Simulation summary

compound, system, method, remark, N_N-Si (mean number of Si around N), N_N-Ti (mean number of Ti around N), N_Si-N (mean number of N around Si), Si-Si partial coordination number, N_Si-Ti (mean number of Ti around Si), N_Ti-N (mean number of N around Ti)
non-crystalline Ti₃₅Si₂₂N₄₃, "spin-unpolarized, bonds defined by d ≤ r_cov(A) + r_cov(B) + 0.45 Å", DFT (r2SCAN), a learned potential made the glass, 1.03, 3.28, 1.99, 1.21, 4.06, 4.10